Q: What does DFT (r2SCAN) give for SnPd2CaSb (P4/nmm)?
A: The imaginary part of the dielectric constant due to interband transitions at 0.5 eV is 40, the imaginary part of the dielectric constant due to interband transitions at 0.75 eV is 37, the imaginary part of the dielectric constant due to interband transitions at 1 eV is 22, the imaginary part of the dielectric constant due to interband transitions at 1.25 eV is 19, the imaginary part of the dielectric constant due to interband transitions at 1.5 eV is 16 and the imaginary part of the dielectric constant due to interband transitions at 2 eV is 8.0.

Task: estimate the DFT (r2SCAN) result for La2Ru3PtGe4 (P-4m2).
Answer: imaginary part of the dielectric constant due to interband transitions at 0.5 eV 39, imaginary part of the dielectric constant due to interband transitions at 0.75 eV 34, imaginary part of the dielectric constant due to interband transitions at 1 eV 23, imaginary part of the dielectric constant due to interband transitions at 1.25 eV 17, imaginary part of the dielectric constant due to interband transitions at 1.5 eV 15 and imaginary part of the dielectric constant due to interband transitions at 2 eV 17

Q: What does DFT (r2SCAN) give for ZnAu2Cu2 (C2/m)?
A: The imaginary part of the dielectric constant due to interband transitions at 3 eV is 8.5 and the imaginary part of the dielectric constant due to interband transitions at 5 eV is 4.7.

Task: estimate the DFT (r2SCAN) result for Pt2Ca2Ge3 (Cmcm).
Answer: imaginary part of the dielectric constant due to interband transitions at 3 eV 14 and imaginary part of the dielectric constant due to interband transitions at 5 eV 7.6

Q: What does DFT (r2SCAN) give for CoMoP2 (Pnma)?
A: The imaginary part of the dielectric constant due to interband transitions at 0.5 eV is 37, the imaginary part of the dielectric constant due to interband transitions at 0.75 eV is 21, the imaginary part of the dielectric constant due to interband transitions at 1 eV is 23, the imaginary part of the dielectric constant due to interband transitions at 1.25 eV is 22, the imaginary part of the dielectric constant due to interband transitions at 1.5 eV is 20 and the imaginary part of the dielectric constant due to interband transitions at 2 eV is 19.

Task: estimate the DFT (r2SCAN) result for LaYIr (C2/m).
Answer: imaginary part of the dielectric constant due to interband transitions at 0.5 eV 56, imaginary part of the dielectric constant due to interband transitions at 0.75 eV 25, imaginary part of the dielectric constant due to interband transitions at 1 eV 20, imaginary part of the dielectric constant due to interband transitions at 1.25 eV 17, imaginary part of the dielectric constant due to interband transitions at 1.5 eV 17 and imaginary part of the dielectric constant due to interband transitions at 2 eV 12

Task: estimate the DFT (r2SCAN) result for MnCu3LiSe4 (P-43m).
Answer: imaginary part of the dielectric constant due to interband transitions at 0.5 eV 32, imaginary part of the dielectric constant due to interband transitions at 0.75 eV 11, imaginary part of the dielectric constant due to interband transitions at 1 eV 4.2, imaginary part of the dielectric constant due to interband transitions at 1.25 eV 1.4, imaginary part of the dielectric constant due to interband transitions at 1.5 eV 0.90 and imaginary part of the dielectric constant due to interband transitions at 2 eV 1.5

Q: What does DFT (r2SCAN) give for Ga2Cu3Ni4 (P-3m1)?
A: The imaginary part of the dielectric constant due to interband transitions at 0.5 eV is 76, the imaginary part of the dielectric constant due to interband transitions at 0.75 eV is 72, the imaginary part of the dielectric constant due to interband transitions at 1 eV is 34, the imaginary part of the dielectric constant due to interband transitions at 1.25 eV is 22, the imaginary part of the dielectric constant due to interband transitions at 1.5 eV is 19 and the imaginary part of the dielectric constant due to interband transitions at 2 eV is 14.